r2SCAN gives Sr2HfPtO6 (C2/m) a shortest Pt–neighbor distance in the first coordination shell of 2.006 Å and a d$_{max}$ from Pt to its first coordination shell of 2.009 Å.
r2SCAN predicts that monoclinic Nb1 Ni1 Pt1 (C2/c, monoclinic) has a shortest Pt–neighbor distance in the first coordination shell of 2.706 Å and a d$_{max}$ from Pt to its first coordination shell of 2.765 Å.
r2SCAN predicts that monoclinic Ga2 Pt1 Rh3 (P2/m, monoclinic) has a shortest Pt–neighbor distance in the first coordination shell of 2.636 Å and a d$_{max}$ from Pt to its first coordination shell of 2.852 Å.
r2SCAN gives TaPt5 (C2/m) a shortest Pt–neighbor distance in the first coordination shell of 2.724 Å and a d$_{max}$ from Pt to its first coordination shell of 2.899 Å.
r2SCAN gives CoPt2Ni (P2/m) a shortest Pt–neighbor distance in the first coordination shell of 2.637 Å and a d$_{max}$ from Pt to its first coordination shell of 2.709 Å.